Simulation summary

When the recoil ejection of F from the surface of rearranged form of amorphous InGaZnO4 with OH, then modified (added HF: 0.9 per nm²) (kick along the outward normal to the F atom, which has 1 F-Ga bond to the surface and lies 0.22 Å below the highest atom, 1.16 nm² cell at 0 K) is calculated with DFT (r2SCAN) (remark: a learned potential made the glass), the fluorine–gallium bond length to the surface before the kick is 1.86 Å, the q(F) of the kicked atom (Bader partitioning, before recoil) is -0.79 e and the average net atomic charge (Bader) per Ga atom bonded to it before the recoil is applied is 1.96 e.
When a Pca2_1 Hf0.5Zr0.5O2(111) ferroelectric capacitor with Ir(111) electrodes under short-circuit boundary conditions (6 cation planes thick, ordered alloy, fcc Ir strained to fit the film, abrupt single-domain model, polarization counted from cubic fluorite, with 1/2 O removed and 1/2 N added for each outermost cation at its top interface, polarized toward the top interface, planes counted from the interface that the polarization points away from) is calculated with r²SCAN+rVV10 (remark: not checked against measurements), the out-of-plane polar displacement of cations relative to anions in cation layer 1 is 0.11 Å, the out-of-plane polar displacement of cations relative to anions in cation layer 2 is 0.16 Å, the out-of-plane polar displacement of cations relative to anions in cation layer 3 is 0.15 Å, the out-of-plane polar displacement of cations relative to anions in cation layer 4 is 0.15 Å and the out-of-plane polar displacement of cations relative to anions in cation layer 5 is 0.16 Å.
When an O atom (neighbours In at 2.07 Å (which has 4 O), In at 2.11 Å (5 O), In at 2.14 Å (5 O); 2.1 Å from the defect) at an O vacancy (charge +2; the missing O was bonded to 4 In; nearest metals In at 2.2 Å, In at 2.6 Å, In at 2.7 Å, In at 2.8 Å and In at 3.6 Å) in amorphous form of In2O3 (1 eV broadening, energy scale calibrated to ZnO's measured peak) is calculated with LAK with a full core hole on r²SCAN geometries (remark: such values missed their lab check; a learned potential made the glass; includes a lasting rearrangement of the glass), the leading-edge position of the O K-edge XAS at σ_abs = 0.25 Mb is 531.46 eV, the center of mass of the O K-edge XAS spectrum between 528 and 548 eV is 537.83 eV, the O K-edge XANES peak energy (peak 1 of 3) is 533.1 eV, the energy of the 2nd of 3 peaks in the O K-edge XANES is 539.0 eV and the position of the 3rd of 3 oxygen K-edge X-ray absorption peaks is 544.4 eV.
When an O atom (bonded to 1 H at 0.98 Å and 2 Al at 1.80 to 1.86 Å; bonded to the added H; 3.1 Å into the amorphous Al2O3 from the interface) at an O vacancy with added H (charge +3; 3.7 Å into the amorphous Al2O3 from the interface) in a stack of amorphous Al2O3 on amorphous InGaZn4O7 is calculated with r²SCAN ΔSCF on HSE06 geometries (remark: atoms' shifts narrowly missed their lab check; one small model of the interface; includes a wider rearrangement of the stack; atoms move off their sites; the passivant doesn't stay bonded at the defect; a lower structure may be missing), the O 1s core-level shift relative to the same atom in the defect-free structure is 2.83 eV.
We ran r²SCAN-D4//ωB97X-D3(BJ) on the entrance-channel complex of the gas-phase MoI4 + CH3OH → Mo(CH3O)I3 + HI protolysis (triplet) (remark: not checked against measurements) and found that its relative enthalpy ΔH at 298 K (isolated reactants taken as zero) is -49.6 kJ mol⁻¹.
When the reaction La(dmae)2* + Cl* → La vacancy + LaCl(dmae)2(g) (dmae = 2-dimethylaminoethoxide) at a top La atom (originally bonded to 8 Cl) on LaCl3(10-10) (1.96 nm² cell) is calculated with HSE06-D3(BJ)//r²SCAN+rVV10 (remark: not checked against measurements), the energy required for desorption of the etch product is 5.25 eV.
We ran DD-r²SCAN on interstitial O in beta-Ga2O3 (space group C2/m) (net spin 1 μB at charge +1 and 0 μB at charge 0) and found that its mass-weighted displacement ΔQ between charge states +1 and 0 is 3.25 amu^½ Å and its largest shift in atomic position between the relaxed +1 and 0 charge states is 0.35 Å.
We ran LAK on r²SCAN geometries on an O atom (bonded to 1 In, 1 Ga and 1 Zn; 3.28 Å from the defect) at an O vacancy (charge +2; the missing O was bonded to 1 In, 1 Ga and 2 Zn; nearest metals Ga at 1.9 Å, Zn at 2.3 Å, Zn at 2.3 Å, In at 2.8 Å and Zn at 3.4 Å) in a-InGaZnO (In:Ga:Zn = 1:3:2) (remark: such values missed their lab check; a learned potential made the glass) and found that its electric quadrupole coupling constant C_Q of the O-17 nucleus is 4.59 MHz.
When a zirconium-for-gold substitution in AuAl2 (gold dialuminide) (space group Fm-3m) is calculated with optB86b-vdW on r²SCAN geometries (remark: not checked against measurements), the heat of solution of zirconium (references: bulk Zr and bulk Au) is 3.31 eV.
When a wurtzite Al0.67Sc0.33N(0001) thin-film capacitor with its top and bottom Mo(110) electrodes shorted together (8 cation planes thick, ordered alloy with zigzag chains of the rarer cation, bcc Mo strained to fit the film, single domain, with 1/3 O added for each outermost cation at its top interface, polarized toward the top interface, at the interface that the polarization points away from) is calculated with r²SCAN+rVV10 (remark: not checked against measurements; an interface reacted), the number of contacts from film N to electrode Mo, normalized by interface area is 19.3 per nm², the d_min(N_film–Mo_electrode) is 2.06 Å, the mean interfacial bond length between film N and electrode Mo is 2.33 Å, the number of contacts from film Al to electrode Mo, normalized by interface area is 13.3 per nm², the d_min(Al_film–Mo_electrode) is 2.66 Å and the mean interfacial bond length between film Al and electrode Mo is 2.92 Å.
We ran rev-vdW-DF2 on the surface reaction MoO2Cl2_ads → MoO2Cl_ads + Cl_ads on Mo(321) with 7.2 × 10¹⁴ cm⁻² of preadsorbed CO (1.11 nm² cell) (remark: this method missed its lab check on clean surfaces' barriers; the barrier may be too high, as the path starts above the reactants' lowest state; the surface itself rearranges; the layer rearranges into a higher form than its reference, and a lower one may exist) and found that its transition-state energy referenced to the vapour-phase reactant is -3.84 eV.
We ran binary-encounter-Bethe (BEB) theory on Hartree-Fock orbitals with an ωB97M-V threshold on gaseous PCl2(hmds) (name: (bis(trimethylsilyl)amino)dichlorophosphine) (remark: not checked against measurements) and found that its electron energy at which the ionization cross section peaks is 72 eV.
We ran LAK on r²SCAN geometries on an In atom (bonded to 6 O; 2.81 Å from the defect) at interstitial H (charge +1; as a hydroxyl; nearest metals Zn at 2.4 Å, In at 2.6 Å, Zn at 2.7 Å, In at 2.7 Å and In at 2.8 Å) in amorphous In-Zn-O with In:Zn = 5:1 (remark: such values missed their lab check, which had only other elements; a learned potential made the glass) and found that its ¹¹⁵In C_Q is -237 MHz.
We ran r²SCAN+rVV10 with HSE06 band edges on Bi on Ga's site in GaAlSb2 (space group P-4m2) (an ordered alloy) (remark: spin-orbit coupling matters here, and is left out; a charge may not be stable) and found that its (2+/1+) thermodynamic transition level above the valence band edge is 0.09 eV and its (2+/1+) thermodynamic transition level below the conduction band edge is 1.01 eV.
When the band of the skeletal bend at CH bonded to two C (mixed with the C-C stretch of CH bonded to two C; 2 modes per cell) at the reacting site after the step Si-H* + SiPh(OMe)3 → Si-SiPh(OMe)2* + MeOH on Si(100)-(2×1), with one H on each dimer atom (1.2 nm² cell) is calculated with rev-vdW-DF2 (remark: the product may have lower forms), the harmonic band position averaged over modes with intensities as weights is 1013 cm⁻¹.
We ran ωB97M-V//ωB97X-D3(BJ) on an intermediate of the gas-phase ligand exchange InH(CH3)2 + BH3 → InH2(CH3) + BH2CH3 (singlet, with both the old and the new bonds) (remark: not checked against measurements) and found that its relative enthalpy ΔH at 298 K (isolated reactants taken as zero) is -111.3 kJ mol⁻¹.
When a Ga atom (bonded to 4 O; 3.80 Å from the defect) at an O vacancy holding one H (charge -1; as H on metal; the missing O was bonded to 1 In and 2 Zn; nearest metals Zn at 1.2 Å, In at 1.8 Å, Zn at 2.0 Å, Zn at 3.2 Å and Zn at 3.3 Å) in a-InGaZnO (In:Ga:Zn = 2:1:3) is calculated with LAK on r²SCAN geometries (remark: such values missed their lab check; a learned potential made the glass; it may ionize in a larger cell; metals trap two of the electrons, and in HSE06 such forms are almost never as stable as charge +1), the C_Q (e²qQ/h) of ⁷¹Ga is -12.0 MHz.
When a single Mn adatom on W(110) under 1.5% of biaxial compression is calculated with DFT-PBEsol (remark: not checked against measurements), the hopping barrier along the easiest diffusion direction is 0.417 eV.
We ran rev-vdW-DF2 on the CH3CH2CH2* → CH3CH2CH* + H* step on the (001) face of Al/Cu-terminated η2-CuAl, indexed with b < c < a (remark: the barrier may be too low, as DFT didn't follow the whole path) and found that its stretched C-H bond length in the TS geometry (bond breaking) is 1.91 Å, its ν_imag of the transition state (magnitude, slab frozen) is 579 cm⁻¹, its q_Bader(ads) at the TS is -1.16 e and its ZPE correction to the forward barrier is -0.16 eV.
We ran RPBE//rev-vdW-DF2 on the reaction CH2C* → CH2* + C* on Si-terminated HfSi(210) (axes b < c < a) (remark: not checked against measurements; the surface itself rearranges) and found that its reaction energy with each species adsorbed separately is 0.85 eV.
When OH adsorbed on Ru/Si-terminated CsCl-type RuSi(110) precovered with 13.4 O per nm² (0.97 nm² cell) is calculated with RPBE//rev-vdW-DF2 (remark: the same calculation in rev-vdW-DF2 missed its lab check on clean surfaces; the surface itself rearranges; the layer rearranges into a lower form than its reference; may include a further rebuilding of the surface), the formation energy w.r.t. H2O(g) + H2(g) is -0.39 eV and the ΔE_ads relative to the clean surface (positive = weaker adsorption) is -0.25 eV.
We ran ωB97M-V//r²SCAN+rVV10 on the reaction La* + 3 F* + 3 CH3SH(g) → La vacancy + La(SCH3)3(g) + 3 HF(g) at a top La atom (originally bonded to 9 F) on LaF3(0001) (1.33 nm² cell) (remark: r2SCAN+rVV10 missed its lab check on which materials etch) and found that its overall reaction energy per atom removed is 9.30 eV.
When the Ge–H bond of Ge(GeH3)3–H, a germanium cluster model, cleaved by HF2⁻ with NH4⁺ in water (3 further explicit waters, etchant at 1 mol/L, its parts already together, direct path with no adduct) is calculated with PBE0-D3(BJ)/SMD//B3LYP-D4 (remark: this method missed its lab check; the change with temperature is unreliable; ωB97M-V's barriers for Ge and SiGe are far above those from measured etch rates), the log10 of the reaction rate per bond in 1/s from the Eyring equation at 80 °C with the preassociated etchant complex at 1 M is -8.2.
We ran r²SCAN ΔSCF on r²SCAN+rVV10 geometries on a surface O atom (bonded to H and 2 Zn; accepting an H bond from O; 0.2 Å above the adsorbate-free surface's top heavy atom) beside reacted ZnEt2 (split into C2H5Zn (on O) and C2H5 (on Zn)) on hydroxylated (0001) surface of wurtzite ZnO with 5.6 bridging OH groups per nm² (coverage 0.92 per nm²) (remark: its lab check passed, but had no case like this; the slab has an unscreened polarization field; other products may be lower) and found that its core-hole screening contribution to the O 1s BE shift relative to the substrate signal is 1.02 eV.
When vanadium-doped 2H-MoS2 (P63/mmc) at a doping level of 5.8×10²⁰ atoms/cm³ (3.12% Mo-site substitution) (bulk layered crystal, periodic array of neutral dopants, at the undoped r2SCAN+rVV10 lattice, no spin-orbit coupling) is calculated with TASK on r²SCAN+rVV10 geometries (remark: the same calculation in HSE06 missed its lab check; the band edge that is followed isn't the host's outermost in this method), the calculated shift in bandgap energy from the undoped to the doped crystal (host-like band edges) is -0.049 eV.
When a Si atom (bonded to 1 H at 1.47 Å, 1 N at 1.71 Å and 2 Si at 2.33 to 2.35 Å; bonded to the added H; 1.2 Å into the Si from the interface) at interstitial H (charge -1; 0.1 Å into the amorphous Si4O5N2 from the interface) in a stack of Si4O5N2 film on the Si(001) substrate is calculated with PBEsol ΔSCF on HSE06 geometries (remark: atoms' shifts narrowly missed their lab check; one small model of the interface; the frozen core made Si's shifts 12% too large in test molecules), the Si 2p core-level shift relative to the same atom in the defect-free structure is -1.23 eV, the contribution of initial-state effects to the silicon 2p XPS shift compared with the same atom without the defect is -1.25 eV and the final-state contribution to the Si 2p core-level shift relative to the same atom without the defect is 0.02 eV.
When a Si atom (bonded to 1 O at 1.68 Å, 1 Ge at 2.40 Å and 1 Si at 2.41 Å; 1.4 Å from the defect's centre; 0.6 Å into the Si0.5Ge0.5 from the interface) at an O vacancy (charge 0; 0.2 Å into the Si0.5Ge0.5 from the interface) in a stack of SiO2 on (001)-oriented Si0.5Ge0.5 strained to match the silicon lattice is calculated with HSE06 ΔSCF (remark: atoms' shifts narrowly missed their lab check; one small model of the interface; the alloy is an ordered stand-in; the frozen core made Si's shifts 12% too large in test molecules), the Si 2p XPS chemical shift relative to the average binding energy inside defect-free Si0.5Ge0.5 is 1.39 eV.
We ran DFT (r2SCAN) on Ba-doped polar orthorhombic Hf0.25Zr0.75O2 (Pca2₁) with Ba on 3.12% of cation sites and charge-compensating vacancies on 1.56% of O sites (stress-free, one quasi-random Zr24Hf7BaO63 cell, single domain, axis 1 the long one and 3 along the polarization as counted from fluorite) (remark: not checked against measurements) and found that its C44 is 85 GPa, its C55 is 78 GPa and its C66 is 111 GPa.
When an H atom (neighbours Zn at 1.56 Å (which has 3 O); nearest O at 2.68 and 2.76 Å) at interstitial H (charge -1; as H on metal; nearest metals Zn at 1.6 Å, Ga at 2.6 Å, Zn at 2.7 Å, Zn at 3.0 Å and Ga at 3.0 Å) in amorphous Ga-Zn-O with Ga:Zn = 1:5 is calculated with LAK on r²SCAN geometries (remark: such values missed their lab check, which had only other elements; a learned potential made the glass; usually not the lowest form at this charge; includes a lasting rearrangement of the glass), the ²H quadrupole coupling constant C_Q is 0.067 MHz and the ηQ is 0.07.
When a Nb adatom on Zr(0001) is calculated with transition-state theory on RPBE with PBEsol's prefactor (remark: the same calculation in r2SCAN+rVV10 missed its lab check on barriers; the slab's magnetism may be an artefact; only a scale, as the barrier is under 3 kT), the single-path hopping rate in the most favourable direction at 250 °C is 9.4e+10 s⁻¹ and the single-path hopping rate in the most favourable direction at 400 °C is 1.6e+11 s⁻¹.
When MoO2Cl2 adsorbate on the clean (110) face of rutile-structured GeO2 (coverage 0.93 per nm², intact) is calculated with HSE06-D3//r²SCAN+rVV10 (remark: not checked against measurements; depends on the slab's thickness), the E_ads (negative for stable adsorption) is -1.73 eV.
We ran rev-vdW-DF2 on Al_ad on free-standing ML β-As (remark: depends on the cell's size; not checked against measurements) and found that its formation energy of the neutral defect relative to bulk fcc Al is 1.82 eV.